Task: estimate the rVV10 result for tetragonal LiSr2AgO4 [No. 123] (+3% axial strain in the [001] direction) (remark: without LO-TO splitting).
Answer: highest zone-center phonon 550 cm⁻¹

Task: estimate the rVV10 result for monoclinic Hf3S5Se [No. 8] (remark: without LO-TO splitting).
Answer: highest zone-center phonon 317 cm⁻¹

Task: estimate the PBEsol+D4 result for Rb6OTe2 [P-3m1] (remark: without LO-TO splitting).
Answer: highest zone-center phonon 264 cm⁻¹

Q: What does r²SCAN give for hexagonal Sc2SbBi [No. 194] (under biaxial strain of +1.5% in the (0001) plane, other dimensions fixed) (remark: without LO-TO splitting)?
A: The highest zone-center phonon is 245 cm⁻¹.

Task: estimate the SOGGA result for Rh [R-3m] (remark: without LO-TO splitting).
Answer: highest zone-center phonon 242 cm⁻¹

Q: What does PBEsol give for triclinic Sr2Si3GeO10 [No. 2] (remark: without LO-TO splitting)?
A: The highest zone-center phonon is 946 cm⁻¹.

Task: estimate the MACE-MPA-0 (machine-learned potential) result for hexagonal WTiRh6 [No. 187] (remark: without LO-TO splitting).
Answer: highest zone-center phonon 241 cm⁻¹

Q: What does HSE06 give for orthorhombic InTeS [No. 63] (under 4.5 GPa pressure) (remark: without LO-TO splitting)?
A: The highest zone-center phonon is 269 cm⁻¹.

Task: estimate the HSE06+D3(BJ) result for monoclinic ZrSe2I2 [No. 12] (remark: without LO-TO splitting).
Answer: highest zone-center phonon 333 cm⁻¹

Q: What does SevenNet-0 (machine-learned potential) give for rhombohedral RbInC2O6 [No. 148] (remark: without LO-TO splitting)?
A: The highest zone-center phonon is 1332 cm⁻¹.

Q: What does r²SCAN give for wurtzite magnesium telluride [No. 186] ([11-20]–[1-100] shear strain: +4.5%) (remark: without LO-TO splitting)?
A: The highest zone-center phonon is 265 cm⁻¹.

Q: What does HSE06 give for trigonal ScGeIO6 [No. 149] (same cell size and shape as ScPbIO6) (remark: without LO-TO splitting)?
A: The highest zone-center phonon is 677 cm⁻¹.